{"compound": "Cs2PtF5", "space_group": "P4/mmm", "method": "DFT-r2SCAN", "remark": "doubtful: the k-mesh, or the interpolation on it, may be too coarse", "reflectivity R(λ = 589 nm) [%]": 4.223, "n(589 nm)": 0.666, "extinction coefficient κ (λ = 589 nm)": 0.077}
{"compound": "magnesium gold antimonide (MgAuSb)", "space_group": "F-43m, No. 216", "system": "+2% equibiaxial strain in (001)", "method": "DFT (LDA)", "DOS near E_F (about ±0.2 eV) [states/eV per atom]": 0.175, "average Fermi velocity [10⁵ m/s]": 6.951, "strain energy [meV atom⁻¹]": 4.333, "direction-averaged in-plane stress σ_ip (positive for tension) [GPa]": 1.711}
{"compound": "Ti3IrCu2Al3", "space_group": "P-62m", "system": "at 12 GPa", "method": "PBEsol+DMFT", "maximum long-time d-shell magnetic moment in the paramagnetic phase [μB]": 0.184, "maximum short-time (τ = 0) d-shell moment [μB]": 1.625, "QP mass enhancement": 1.155}
{"compound": "LiNa2F4", "space_group": "Fd-3m", "method": "SevenNet-l3i5 (machine-learned potential)", "atomic volume [Å³ per atom]": 13}